{"compound": "AlB6P5As2", "space_group": "Cm", "system": "neutral As vacancy (next to 1 B), 42-atom cell, from the pure elements", "method": "DFT-PBEsol", "remark": "doubtful: a missing or small moment may come from starting with too little spin, or none", "defect formation energy [eV]": -1.13}
{"compound": "SnGeSe2", "space_group": "P2_1/c, No. 14", "system": "ultrathin sheet, 2-layer-thick film", "method": "hybrid DFT (HSE06)", "ionization energy [eV]": 4.95}
{"compound": "InGaAl2P2Sb2", "space_group": "Cm, No. 8", "method": "DFT-PBEsol", "volume [Å³/atom]": 25.6}
{"compound": "YCo2BGe", "system": "(100) film, about 7 Å thick (on the ordered crystal's own axes), with Pt for the outermost Co", "method": "optPBE-vdW", "density of states within about 0.2 eV of the Fermi level [states/eV per atom]": 0.519}
{"compound": "In6Al7", "space_group": "R-3m, No. 166", "method": "optB86b-vdW", "density of states within about 0.4 eV of the Fermi level [states/eV per atom]": 0.402}
{"compound": "Hf3Ti2Se9Te", "space_group": "P3m1, No. 156", "system": "Nb_{Hf} defect (site 1 of 3), on 1 of 9 sublattice sites", "method": "DFT (r2SCAN)", "remark": "doubtful: it includes the strain energy of another functional's geometry", "substitution energy [eV]": 2.16}
{"compound": "Pd6Ga8Al", "space_group": "R-3, No. 148", "system": "neutral V_{Ga} defect (6-fold site), 30-atom supercell, referenced to the pure elements", "method": "DFT-PBEsol", "defect formation energy [eV]": 1.41}
{"compound": "hafnium germanate (HfGeO4)", "space_group": "P-42_1m, No. 113", "system": "(100) surface plane, 6.9 Å thin film", "method": "hybrid DFT (HSE06)", "mean distance to the nearest neighbour [Å]": 1.826, "distance between the film's outermost nuclei [Å]": 6.635, "shortest distance between two atoms [Å]": 1.735}
{"compound": "Cu6ZnAl", "space_group": "P-6m2, No. 187", "system": "neutral C_{i} defect, 24-atom host supercell", "method": "DFT-PBEsol", "density of states within about 0.4 eV of the Fermi level [states/eV per atom]": 0.279}
{"compound": "TiNb2Sn", "space_group": "P4_2/mmc, No. 131", "method": "DFT (r2SCAN)", "remark": "doubtful: the average over energy may be far from the value at the Fermi level itself, and can even change the other way", "density of states within about 0.4 eV of the Fermi level [states/eV per atom]": 1.174}
{"compound": "Pb4Sn4Se2Te5S", "space_group": "C2/m, No. 12", "method": "PET-OMAD-S (machine-learned potential)", "remark": "doubtful: the cell and its end members may not have kept one structure", "energy of mixing from Pb2Sn2SeTe3 and Pb2Sn2SeS3 in the Cmmm structure [meV/atom]": 4.872}
{"compound": "Ni", "space_group": "Fm-3m", "system": "Ta substituting for Ni, 1 in 27", "method": "DFT (r2SCAN)", "density of states within about 0.4 eV of the Fermi level [states/eV per atom]": 1.127, "spin polarisation near the Fermi level [%]": -70.00, "net spin moment of the cell [μB]": 16.25, "largest spin moment on one atom [μB]": 0.856}
{"compound": "V2MnRu3", "space_group": "P4/mmm", "system": "(101) surface, 5.7 Å film", "method": "DFT (r2SCAN)", "remark": "not the ground state", "density of states within about 0.2 eV of the Fermi level [states/eV per atom]": 0.799, "spin polarisation near the Fermi level [%]": 51.00, "largest spin moment on one atom [μB]": 4.117}
{"compound": "Ti3FeRh2", "space_group": "P4/mmm, No. 123", "system": "(110) surface plane, 6.2 Å thin film", "method": "HISS", "computed band gap [eV]": 0.00}
{"compound": "PdNiCuIn2", "space_group": "P3m1", "method": "HSE03", "density of states within about 0.4 eV of the Fermi level [states/eV per atom]": 0.366}
{"compound": "ScPd2In2", "space_group": "P-3m1", "system": "(0001) surface, 5.5 Å film", "method": "PET-OMAD-S (machine-learned potential)", "surface energy [J/m2]": 0.97}